Calculated properties

monoclinic Ag3Tl3TeSe5 [Cm]; r2SCAN meta-GGA; calculated density: 8.340 g/cm³; mean nearest-neighbor separation: 2.783 angstrom; lattice parameter along the a axis: 7.137 angstrom; unit-cell parameter b: 12.31 angstrom; c-axis length: 7.035 angstrom; conventional unit cell angle β: 109.9 deg
monoclinic CaPb2TeO6 [C2/m]; HSE06 hybrid DFT; calculated density: 7.874 g/cm³; mean nearest-neighbor separation: 2.083 angstrom; lattice parameter along the a axis: 9.956 angstrom; unit-cell parameter b: 5.799 angstrom; c-axis length: 5.992 angstrom; conventional unit cell angle β: 124.2 deg; vs experiment: CaPb2TeO6 (monoclinic): density = 7.888 g/cm³ (X-ray density)
monoclinic Ba3SrMg2S6 [Cm]; r2SCAN meta-GGA; calculated density: 3.729 g/cm³; mean nearest-neighbor separation: 2.808 angstrom; lattice parameter along the a axis: 21.77 angstrom; unit-cell parameter b: 4.085 angstrom; c-axis length: 7.827 angstrom; conventional unit cell angle β: 108.7 deg
tetragonal Zr4Hf4SiGe3 [I4mm]; r2SCAN meta-GGA; calculated density: 9.267 g/cm³; mean nearest-neighbor separation: 2.803 angstrom; lattice parameter along the a axis: 5.593 angstrom; c-axis length: 15.18 angstrom; average of the 8 shortest interatomic distances from the Hf site: 2.827 angstrom